Q: What does hybrid DFT (HSE06) give for the C–O complex (C_Si–O_N) in beta-silicon nitride (charge -2, spin 1/2, on the N site with 3 Si at a mean 1.74 Å, about C1 symmetry, nucleus: N with 1 C at 1.46 Å and 2 Si at 1.74 Å, 1.46 Å from the atom with the most spin)?
A: The principal ¹⁴N hyperfine value (smallest in size) is 4.94 MHz, the principal ¹⁴N hyperfine value (middle in size) is -6.12 MHz, the principal ¹⁴N hyperfine value (largest in size) is -7.03 MHz and the core-polarization part of the isotropic ¹⁴N hyperfine coupling is -2.95 MHz.